Computed values

Crystal & System & Theory & Remark & ¹⁷O NMR quadrupolar coupling parameter C_Q [MHz] & η_Q \\
\hline
low-density amorphous InGaZnO4 (5.24 g/cm³) & O atom (neighbours Zn at 1.81 Å (which has 3 O), Ga at 1.83 Å (4 O), In at 2.10 Å (4 O); 3.99 Å from the defect) at an O vacancy holding one H (charge +1; as H on metal; the missing O was bonded to 2 In and 1 Ga; nearest metals In at 2.0 Å, Ga at 2.0 Å, In at 2.1 Å, Ga at 3.0 Å and In at 3.5 Å) & r2SCAN & such values missed their lab check; a learned potential made the glass & 5.73 & 0.11 \\